{"compound": "GaN(0001) at an Cl coverage of 3/4 relative to the outermost Ga atoms", "system": "one impact of a neutral 15 eV Ar atom, incidence 0° from the normal, target 0.1 Å from the outermost atom, Cl, straight path 0.13 Å from Cl elevated 2.1 Å above the top and 0.40 Å from Ga at the top, T_slab = 0 K", "method": "r²SCAN", "remark": "not checked against measurements; one trajectory, not a mean; too near zero to tell its sign", "lasting energy change (of the relaxed slab and whatever left it, at rest, over the untouched slab and the free projectile) [eV]": 0.01}
{"compound": "excess Re atom in non-crystalline Ru₇₀Ta₃₀", "system": "starting positions at the largest voids, after relaxation, mean over sites", "method": "r²SCAN", "remark": "not checked against measurements; a learned potential made the glass", "solution energy (against bulk Re) [eV]": 0.29, "solution energy at the easiest hop's saddle (against bulk Re) [eV]": 1.93}
{"compound": "1L MoS₂ with a top-layer S vacancy concentration of 1/16", "system": "etch step SF4(g) → F (on 3 Mo) + SF3 (near the surface, with no covalent bond to it) (SF4 breaking its S-F bond), 1.40 nm² supercell", "method": "r2SCAN+rVV10", "remark": "not checked against measurements; the path was followed in a higher electronic state", "activation barrier (from the adsorbed state) [eV]": 0.62, "transition-state energy (relative to the separated reactants) [eV]": 0.29, "reverse barrier [eV]": 1.06, "overall barrier (largest rise from any state to a later one) [eV]": 0.62}
{"compound": "product complex of the gas-phase protolysis TaCp(CO)4 + PH3 → Ta(PH2)(CO)4 + CpH", "system": "singlet state", "method": "ωB97X-D3(BJ)", "entropy at 298 K and 1 bar relative to the separated reactants [J/(mol K)]": -158.9, "C-P distance (additional bond between the two reactants) [Å]": 2.84, "C-P Mayer bond order (additional bond between the two reactants)": 0.14, "total Hirshfeld charge on the first reactant's atoms [e]": 0.12}
{"compound": "amorphous In-Ga-O with In:Ga = 2:1", "system": "O atom (bonded to 1 In and 2 Ga; 3.69 Å from the defect) at an O vacancy holding one H (charge +1; as H on metal; the missing O was bonded to 2 In and 1 Ga; nearest metals Ga at 1.9 Å, In at 2.3 Å, In at 2.6 Å, In at 3.2 Å and In at 3.4 Å)", "method": "r²SCAN", "remark": "such values missed their lab check; a learned potential made the glass", "quadrupole coupling C_Q of ¹⁷O [MHz]": -3.76, "field-gradient asymmetry η": 0.43}
{"compound": "atomic O on C₆H₆-precovered Mo(321) (1.2 C₆H₆/nm²)", "system": "1.67 nm² surface supercell", "method": "RPBE//rev-vdW-DF2", "remark": "the same calculation in rev-vdW-DF2 missed its lab check on clean surfaces; the clean surface's cell may differ in width", "change in adsorption energy from the clean surface (positive if weaker) [eV]": -0.24}
{"compound": "a single Au adatom on Ni(100)", "method": "RPBE", "distance to the nearest Ni atom (at its lowest site) [Å]": 2.61, "height above the clean surface's outermost atom (at its lowest site) [Å]": 1.90, "Bader charge (at its lowest site) [e]": -0.33, "magnitude of its Hirshfeld spin moment (at its lowest site) [μB]": 0.06}
{"compound": "gaseous MoOS", "system": "name: oxosulfidomolybdenum", "method": "binary-encounter-Bethe (BEB) theory on G0W0 levels//ωB97X-D3(BJ)", "remark": "not checked against measurements", "total electron-impact ionization cross section at 10 eV [Å²]": 0.303, "total electron-impact ionization cross section at 12 eV [Å²]": 1.31, "total electron-impact ionization cross section at 15 eV [Å²]": 3.10, "total electron-impact ionization cross section at 20 eV [Å²]": 5.67, "total electron-impact ionization cross section at 30 eV [Å²]": 8.81, "total electron-impact ionization cross section at 50 eV [Å²]": 11.0}
{"compound": "SiH(GeH₃)₂–OH + H2O (aqueous Si–O cleavage assisted by H₃PO₄, SiGe cluster model)", "system": "3 additional explicit water molecules, 1 M etchant, associative mechanism", "method": "ωB97M-V/SMD//B3LYP-D4", "remark": "this method missed its lab check", "Gibbs energy barrier at 25 °C (largest rise from the reactants or any minimum reached first) [kJ/mol]": 66.7, "log10 of the Eyring rate per bond in s⁻¹ (25 °C, 1 mol/L of etchant)": 1.1, "log10 of the second-order Eyring rate constant per bond in L mol⁻¹ s⁻¹ (25 °C, dilute limit)": 1.1}
{"compound": "amorphous HfO2 on amorphous InGaZn4O7", "system": "Hf atom (bonded to 5 O at 2.03 to 2.46 Å and 1 N at 2.08 Å; bonded to the added N; 0.3 Å into the amorphous HfO2 from the interface) at an O vacancy with added N (charge -1; 0.9 Å into the amorphous InGaZn4O7 from the interface) in a stack", "method": "PBEsol ΔSCF on HSE06 geometries", "remark": "atoms' shifts narrowly missed their lab check; one small model of the interface; the frozen core made Hf's shifts 21% too large in test molecules", "core-level Hf 4f binding-energy shift (relative to the mean line inside the amorphous HfO2 without the defect) [eV]": -0.40, "initial-state part of the Hf 4f shift (relative to the mean line inside the amorphous HfO2 without the defect) [eV]": -0.29, "final-state (screening) part of the Hf 4f shift (relative to the mean line inside the amorphous HfO2 without the defect) [eV]": -0.11}
{"compound": "monoclinic HfO₂", "space_group": "P2₁/c, #14", "system": "Si_Hf–Vac_O pair, at the O site with 3 Hf neighbors (average distance 2.08 Å), spin moment 0 μB in the 0 charge state and 1 μB in the -1 charge state", "method": "DD-r2SCAN", "remark": "the host also self-traps holes; such values missed their lab check", "vertical emission energy if radiative (hole capture at charge -1) [eV]": 3.75}
{"compound": "HfO₂ (polar orthorhombic Pca2₁) doped with Gd on 6.25% of the cation sublattice and charge-balanced by vacancies on 1.56% of O sites", "system": "(001) layer under equibiaxial strain of -2%, one Hf₃₀Gd₂O₆₃ special quasi-random cell, domain-wall-free switching through Pbcm with oxygen displaced across the cation layers", "method": "r2SCAN+rVV10", "remark": "this method missed its lab check; real films switch at far lower fields", "intrinsic coercive field from the path's steepest slope (forward) [MV/cm]": 21.1, "intrinsic coercive field from the path's steepest slope (backward) [MV/cm]": 20.5}
{"compound": "alpha-quartz GeO2", "space_group": "P3121", "system": "interstitial Ni", "method": "r2SCAN with HSE06 band edges", "remark": "a lower state may be missing; less sure for a partly filled d or f shell; an unsure finite-size correction; the host's gap may be too narrow", "transition level above valence band (+2/+1) [eV]": 3.03, "transition level below conduction band (+2/+1) [eV]": 2.45}
{"compound": "Te1 Zn1", "system": "Br_Te center", "method": "r2SCAN+rVV10 with HSE06 band edges", "remark": "this method missed its lab check on levels", "zero phonon line (hole capture at charge -1) [eV]": 1.42, "relaxation energy (hole capture at charge -1) [eV]": 0.52, "mean phonon energy (hole capture at charge -1) [meV]": 18, "classical barrier to nonradiative capture (hole capture at charge -1) [eV]": 0.39, "emission width at 300 K (hole capture at charge -1) [eV]": 0.39}
{"compound": "NH₂/NH-terminated a-Si₃N₄ (4.3 NH₂ nm⁻², 4.3 NH nm⁻²)", "system": "etch step (*N)2(*NH)SiF + HCl(g) → (*N)2SiClF···*NH2 (HCl adding across the Si-N back bond (to *NH)), initial d(Si–F) = 1.61 Å and d(Si–N) = 1.70, 1.78, 1.82 Å at the reacting Si, cell area 1.16 nm²", "method": "r2SCAN+rVV10", "remark": "a proton is already shared or passed in the adsorbed state; one patch of a glass that a learned potential made; one site of one small amorphous model; the surface is metastable, as it has a lower form", "zero-point correction to the adsorption energy before reaction [eV]": 0.16}
{"compound": "GeS₂ in the amorphous state", "system": "one NH3 molecule, lowest-energy interstitial site of one cell, centre 1.3 Å from the nearest pristine host atom, shortest contact with the host N···Ge 1.98 Å, static configuration", "method": "r2SCAN+rVV10", "remark": "a learned potential made the glass", "Bader charge of the molecule [e]": 0.14, "longest bond length in the molecule [Å]": 1.048, "largest displacement of an atom of the glass [Å]": 0.90, "strain energy of the glass [eV]": 1.29, "strain energy that stays once the gas is removed [eV]": 0.82}
{"compound": "V-doped rutile TiO₂ (4 V on Ti sites and 1 Ti vacancy per 12 formula units)", "system": "stress-free P1 phase, most stable arrangement tested, ideal rutile frame with a ≤ b, single-domain state at fixed strain and 0 K", "method": "GGA-PBEsol", "remark": "the same calculation in r2SCAN+rVV10 missed its lab check; the cell is polar, so this may be a frozen ferroelectric's response; undoped rutile TiO2 comes out much too soft", "permittivity between fields of ±1 MV/cm (along c)": 141, "polarization induced by 1 MV/cm (along c, in the stiffer sense) [μC/cm²]": 11.69, "energy density stored at 1 MV/cm (along c, in the stiffer sense) [J/cm³]": 5.78, "polarization induced by 1 MV/cm (along c, in the softer sense) [μC/cm²]": 13.14, "energy density stored at 1 MV/cm (along c, in the softer sense) [J/cm³]": 6.66}
{"compound": "substitutional Sn on the W site in amorphous W₃₆Si₁₄N₅₀", "system": "averaged over sites", "method": "r²SCAN", "remark": "not checked against measurements; a learned potential made the glass; only 1 site gave a value; sites were chosen for an easy hop of the host's atom", "binding energy to a neighbouring W vacancy (positive if they attract) [eV]": 0.52, "activation energy of the vacancy hop relative to W's own (barrier difference less binding) [eV]": -0.71}
{"compound": "diffusion of the interstitial H in bulk tetragonal MoSi2", "method": "rev-vdW-DF2", "remark": "the same calculation in r2SCAN missed its lab check", "migration barrier [eV]": 0.35}
{"compound": "thallium-doped InAs (F-43m) with a dopant concentration of 2.8×10²⁰ atoms/cm³ (1.56% of the indium replaced)", "system": "neutral dopants periodically arranged on sites of -43m symmetry, undoped lattice constants from r2SCAN+rVV10", "method": "r²SCAN", "remark": "not checked against measurements", "mean nearest-neighbor distance of Tl [Å]": 2.681, "displacement of Tl from the lattice site [Å]": 0.00, "mean nearest-neighbor distance of the replaced atom in the undoped host [Å]": 2.634}
{"compound": "reaction Ru(dmpd)2* → Ru(CH3C(CH)CHC(CH2)CH3)(dmpd)* + H* on Ru(0001) precovered with 5.0 O per nm²", "system": "1.59 nm² cell, dmpd: 2,4-dimethylpentadienyl", "method": "RPBE//rev-vdW-DF2", "energy of the transition state less that on the clean surface, both relative to the gas [eV]": 0.47}
{"compound": "one Mg atom on free-standing pristine monolayer GaSe", "method": "r2SCAN+rVV10", "remark": "this method missed its lab check; a lower state that displaces an atom of the sheet isn't counted", "binding energy (at its deepest site, against the free atom, positive if bound) [eV]": 0.14, "energy relative to bulk Mg (at its deepest site) [eV]": 1.68}
{"compound": "an O vacancy in amorphous In-Zn oxide (In:Zn = 1:2)", "system": "mean over 9 sites with 2 In + 2 Zn around the O site", "method": "HSE", "remark": "a learned potential made the glass; not checked against measurements", "lowest single-hop barrier (charge +2, the vacancy moves) [eV]": 0.50}
{"compound": "anatase TiO₂", "system": "Ruᵢ center, at the global minimum of its migration energy profile", "method": "GGA-PBEsol", "remark": "not checked against measurements", "relaxation volume (charge +2, Fermi level at the valence band top) [Å³]": 12.6, "relaxation volume (charge +2, Fermi level at the conduction band bottom) [Å³]": 10.2}